CaRh6SiSb3 in P-6m2 by DFT-r2SCAN => nearest-neighbour Rh–Si distance 2.49 Å, nearest-neighbour Rh–Sb distance 2.59 Å, nearest-neighbour Ca–Sb distance 3.12 Å